Simulation summary

| formula | symmetry | system | method | result |
|---|---|---|---|---|
| Ti3WMo2B4 | Amm2 | neutral Mo vacancy, 30-atom cell | HSE06 hybrid DFT | DOS within ~0.4 eV of E_F 0.316 states/eV per atom |
| HfZr2TiSi8 | Amm2 | neutral Hf-on-Zr antisite, 36-atom cell | r2SCAN meta-GGA | DOS within ~0.4 eV of E_F 0.254 states/eV per atom |
| Ca2IrPd3Ga4 | C222 | - | HSE06 hybrid DFT | DOS within ~0.4 eV of E_F 0.337 states/eV per atom |
| Ba1 Rh3 Zn2 | P6/mmm, no. 191 | - | r2SCAN meta-GGA | DOS within ~0.4 eV of E_F 1.003 states/eV per atom; shear modulus (VRH average) 48.75 GPa; modulus of elasticity (Hill average) 128.6 GPa; c11 169.3 GPa; c12 85.87 GPa; c13 87.96 GPa |
| In1 Ir2 Zr1 | P4/mmm, no. 123 | neutral zirconium vacancy, 32-atom cell | DFT (PBEsol) | DOS within ~0.4 eV of E_F 0.355 states/eV per atom |
| Ba1 La1 Te2 | P4/mmm, no. 123 | - | v2-sregTM | DOS within ~0.4 eV of E_F 0.531 states/eV per atom |
| palladium diselenide (PdSe2) | Pa-3, no. 205 | substitutional hafnium on the palladium site, 1 in 8 | DFT (PBEsol) | DOS within ~0.4 eV of E_F 0.626 states/eV per atom |
| L12 Pt3Ag | - | substitutional lithium on the platinum site, 4.17% Li | r2SCAN meta-GGA | DOS within ~0.4 eV of E_F 0.800 states/eV per atom |